r²SCAN+rVV10 gives a neutral Se vacancy in TiMoSeTe3 in P-1 (24-atom cell) an average nearest-neighbor outward relaxation at the defect site of 0.382 Å and a maximum host-atom displacement of 0.644 Å.
DFT (PBEsol) predicts that V$_{\mathrm{Zr}}^{×}$ in intermetallic HfZr in P$\bar{6}$m2 (under +3% of biaxial strain in the (0001) plane, 36-atom cell) has an average nearest-neighbor outward relaxation at the defect site of -0.032 Å and a maximum host-atom displacement of 0.053 Å.
r2SCAN meta-GGA gives a neutral Zr vacancy (11-fold site) in Zr6CoSe2 in P31m (27-atom cell) an average nearest-neighbor outward relaxation at the defect site of -0.042 Å and a maximum host-atom displacement of 0.146 Å.
r2SCAN meta-GGA gives a neutral Ru-on-Pt antisite (site 1 of 2) in Mo3RuIrPt in Amm2 (36-atom cell) an average nearest-neighbor outward relaxation at the defect site of -0.021 Å and a maximum host-atom displacement of 0.035 Å.
r2SCAN meta-GGA predicts that Ca$_{\mathrm{Au}}^{×}$ in intermetallic CaAuBi in R$\bar{3}$m (24-atom cell) has an average nearest-neighbor outward relaxation at the defect site of 0.016 Å and a maximum host-atom displacement of 0.430 Å.
r2SCAN meta-GGA gives C$_{\mathrm{S}}^{×}$ in LiCNS in Pnma (32-atom cell) an average nearest-neighbor outward relaxation at the defect site of -0.008 Å and a maximum host-atom displacement of 0.358 Å.
r2SCAN meta-GGA gives V$_{\mathrm{Ga}}^{×}$ (site 1 of 2) in indium gallium nitride In$_2$GaN$_3$ in R3 (24-atom cell) an average nearest-neighbor outward relaxation at the defect site of 0.347 Å and a maximum host-atom displacement of 0.436 Å.
r2SCAN meta-GGA predicts that V$_{\mathrm{Sb}}^{×}$ (4-fold site) in lanthanum palladium silver antimonide La$_2$Pd$_4$AgSb$_3$ in P$\bar{4}$m2 (30-atom cell) has an average nearest-neighbor outward relaxation at the defect site of -0.820 Å and a maximum host-atom displacement of 1.472 Å.
r2SCAN meta-GGA gives a neutral Ir vacancy (next to 10 Ir and 2 W) in WIr7 in Fm-3m (32-atom cell) an average nearest-neighbor outward relaxation at the defect site of -0.028 Å and a maximum host-atom displacement of 0.079 Å.
r2SCAN meta-GGA gives a neutral Ir vacancy (site 2 of 3) in W4Ir5Zn in P4/mmm (40-atom cell) an average nearest-neighbor outward relaxation at the defect site of -0.017 Å and a maximum host-atom displacement of 0.093 Å.
r2SCAN meta-GGA predicts that Te$_{\mathrm{Hg}}^{×}$ in mercury magnesium telluride HgMgTe$_2$ in R3m (28-atom cell) has an average nearest-neighbor outward relaxation at the defect site of 0.198 Å and a maximum host-atom displacement of 0.287 Å.
r2SCAN meta-GGA gives V$_{\mathrm{Cu}}^{×}$ in intermetallic HfCu$_2$Al in P6$_3$/mmc (32-atom cell) an average nearest-neighbor outward relaxation at the defect site of -0.040 Å and a maximum host-atom displacement of 0.188 Å.
r2SCAN meta-GGA predicts that Mg$_{\mathrm{Bi}}^{×}$ in intermetallic Mg$_4$Bi$_3$ in I$\bar{4}$3d (28-atom cell) has an average nearest-neighbor outward relaxation at the defect site of 0.206 Å and a maximum host-atom displacement of 0.257 Å.
r2SCAN meta-GGA predicts that a neutral Ti vacancy in Ti2NbIn in P4/mmm (32-atom cell) has an average nearest-neighbor outward relaxation at the defect site of -0.051 Å and a maximum host-atom displacement of 0.119 Å.
r2SCAN meta-GGA predicts that a neutral Al vacancy (8-fold site) in Fe2AlSi in Pm-3m (32-atom cell) has an average nearest-neighbor outward relaxation at the defect site of -0.111 Å and a maximum host-atom displacement of 0.111 Å.
r2SCAN meta-GGA predicts that V$_{\mathrm{Si}}^{×}$ in molybdenum silicide MoSi in P4/nmm (32-atom cell) has an average nearest-neighbor outward relaxation at the defect site of -0.028 Å and a maximum host-atom displacement of 0.172 Å.
r2SCAN meta-GGA gives a neutral Ga-on-Sb antisite in RbGaSbH in P3m1 (36-atom cell) an average nearest-neighbor outward relaxation at the defect site of -0.101 Å and a maximum host-atom displacement of 0.134 Å.
r2SCAN meta-GGA predicts that a neutral Ge vacancy in HfNiGe in F-43m (24-atom cell) has an average nearest-neighbor outward relaxation at the defect site of 0.071 Å and a maximum host-atom displacement of 0.071 Å.
r2SCAN meta-GGA gives V$_{\mathrm{Zn}}^{×}$ in intermetallic Sc$_4$RhZnGa$_2$ in R$\bar{3}$m (32-atom cell) an average nearest-neighbor outward relaxation at the defect site of -0.035 Å and a maximum host-atom displacement of 0.052 Å.
r²SCAN+D3(BJ) predicts that V$_{\mathrm{Te}}^{×}$ (site 1 of 4) in In$_8$Te$_4$Se$_3$S in Pm (32-atom cell) has an average nearest-neighbor outward relaxation at the defect site of -0.299 Å and a maximum host-atom displacement of 0.323 Å.
r²SCAN+rVV10 gives a neutral Se vacancy (next to 3 Zr) in LiZrMn2Se6 in P-3m1 (30-atom cell) an average nearest-neighbor outward relaxation at the defect site of 0.250 Å and a maximum host-atom displacement of 0.281 Å.
r2SCAN meta-GGA predicts that V$_{\mathrm{Al}}^{×}$ in AlSr$_2$GeAs in P$\bar{1}$ (30-atom cell) has an average nearest-neighbor outward relaxation at the defect site of -0.665 Å and a maximum host-atom displacement of 1.843 Å.
r2SCAN meta-GGA predicts that a neutral Ag vacancy in AgIn4 in I4/mmm (25-atom cell) has an average nearest-neighbor outward relaxation at the defect site of -0.064 Å and a maximum host-atom displacement of 0.164 Å.
DFT (PBEsol) gives Fe$_{\mathrm{Al}}^{×}$ in iron aluminum boride Fe$_6$Al$_2$B in P$\bar{6}$2m (27-atom cell) an average nearest-neighbor outward relaxation at the defect site of -0.012 Å and a maximum host-atom displacement of 0.053 Å.
r2SCAN meta-GGA predicts that a neutral Sc-on-Tl antisite in Na2ScTlCl6 in R3 (40-atom cell) has an average nearest-neighbor outward relaxation at the defect site of -0.482 Å and a maximum host-atom displacement of 0.565 Å.
r2SCAN meta-GGA gives V$_{\mathrm{Zn}}^{×}$ (12-fold site) in intermetallic ScCu$_2$Zn$_{10}$ in P$\bar{1}$ (26-atom cell) an average nearest-neighbor outward relaxation at the defect site of -0.042 Å and a maximum host-atom displacement of 0.157 Å.
r2SCAN meta-GGA predicts that V$_{\mathrm{Se}}^{×}$ in palladium selenide Pd$_3$Se$_2$ in R32 (45-atom cell) has an average nearest-neighbor outward relaxation at the defect site of -0.001 Å and a maximum host-atom displacement of 0.073 Å.
r2SCAN meta-GGA gives Ir$_{\mathrm{Fe}}^{×}$ in intermetallic Fe$_2$Ir$_9$Rh in P4/mmm (48-atom cell) an average nearest-neighbor outward relaxation at the defect site of 0.010 Å and a maximum host-atom displacement of 0.027 Å.
r2SCAN meta-GGA predicts that V$_{\mathrm{Ti}}^{×}$ (site 1 of 3) in titanium tantalum aluminum carbide Ti$_5$TaAl$_2$C$_4$ in P$\bar{3}$m1 (48-atom cell) has an average nearest-neighbor outward relaxation at the defect site of 0.052 Å and a maximum host-atom displacement of 0.056 Å.
r2SCAN meta-GGA gives Ag$_{\mathrm{Cu}}^{×}$ (site 3 of 3) in intermetallic Ag$_2$Cu$_3$NiSn$_2$ in Pm (32-atom cell) an average nearest-neighbor outward relaxation at the defect site of 0.050 Å and a maximum host-atom displacement of 0.091 Å.
HSE06 hybrid DFT predicts that S$_{\mathrm{Se}}^{×}$ (site 2 of 3) in Zn$_4$SSe$_3$ in Cm (32-atom cell) has an average nearest-neighbor outward relaxation at the defect site of -0.087 Å and a maximum host-atom displacement of 0.090 Å.
r2SCAN meta-GGA gives V$_{\mathrm{Hg}}^{×}$ (site 4 of 4) in magnesium mercury zinc sulfide MgHg$_4$Zn$_3$S$_8$ in P3m1 (48-atom cell) an average nearest-neighbor outward relaxation at the defect site of -0.214 Å and a maximum host-atom displacement of 0.274 Å.